DFT results

According to r2SCAN+rVV10//rev-vdW-DF2, the reaction Mo(N(CH3)2)* + H* → Mo* + HN(CH3)2* on Mo(111) (remark: the same calculation in rev-vdW-DF2 missed its lab check; a lower minimum lies just before the saddle) has an activation barrier from the separately adsorbed reactants of 1.79 eV.
According to RPBE//rev-vdW-DF2, the reaction Ru(CH2CHCHCH2)(PhEt)* + O* → Ru(cyclo[C(CH2CH2)CHCHCHCHCH])(CH2CHCHCH2)* + OH* on Ru(10-15) (PhEt: ethylbenzene) (remark: only an estimate, as no saddle converged; further bonds break past the saddle) has an activation barrier from the separately adsorbed reactants of 2.14 eV.
At the r2SCAN+rVV10//rev-vdW-DF2 level, the reaction CH2C(O)O* + O* → CHC(O)O* + OH* on the Rh(111) surface (remark: the same calculation in rev-vdW-DF2 missed its lab check; the slab's lower magnetic state isn't used) shows an activation barrier from the separately adsorbed reactants of 1.83 eV.
According to rev-vdW-DF2, the reaction (MeCp)* + O* → cyclo[C(CH2)CHCHCHCH]* + OH* on Ir(111) (remark: this method missed its lab check; the barrier may be too low, as DFT didn't follow the whole path) has an activation barrier from the separately adsorbed reactants of 1.10 eV.